Calculated properties

* Ag2GeS3 in Cc: PBEsol, with the gap widened to HSE06's ion-clamped dielectric constant (Eg increased to the HSE06 value) 7.1, static relative permittivity εr with the bandgap opened to match HSE06 10.7